Calculated properties

Calculations on a neutral Ni-on-Pd antisite in Hf$_{2}$PdNiSi$_{4}$ in Pm (supercell of 32 atoms) with r2SCAN meta-GGA yield a density of states within about 0.4 eV of the Fermi level of 0.453 states/eV per atom.